HISS gives a complex of phosphorus replacing silicon and a hydrogen interstitial defect in alpha-quartz silica in #154 (total magnetic moment 1 μB for q = -1 and 0 μB for q = -2, metastable configuration at q = -2) (remark: one charge is never the lowest (negative U); a lower electronic state was found; the pair isn't bound at some charges; such values missed their lab check) a vertical photoionization energy (electron release from charge -2) of 3.37 eV and a vertical emission energy if radiative (hole capture at charge -2) of 5.60 eV.